Simulation summary

wurtzite gallium nitride, germanium–vacancy complex (Ge<sub>Ga</sub>–V<sub>Ga</sub>), charge +1, spin 3/2, about C1 symmetry, nucleus: Ge with 4 N at 1.81 to 1.90 Å, part of the defect, 5.13 Å from the atom with the most spin; DFT-HSE06 (remark: the ground state is unsure); nuclear quadrupole coupling constant C<sub>Q</sub> of ⁷³Ge 31.7 MHz; asymmetry of the EFG tensor 0.20; site spin magnetisation (Voronoi-cell integration) -0.001 electrons; local s-channel spin population (PAW-sphere projection) -0.001 electrons; p-orbital spin population in the atom's PAW sphere -0.001 electrons; d-orbital spin population in the atom's PAW sphere 0.001 electrons
hexagonal germanium dioxide, vacancy–vacancy complex (V<sub>O</sub>–V<sub>O</sub>), charge +1, spin 1/2, about C1 symmetry, nucleus: Ge with 4 O at 1.70 to 1.92 Å, part of the defect, 4.74 Å from the atom with the most spin; r2SCAN on HSE06 geometries (remark: this charge is never the stable one); nuclear quadrupole coupling constant C<sub>Q</sub> of ⁷³Ge -60.8 MHz; site spin magnetisation (Voronoi-cell integration) 0.001 electrons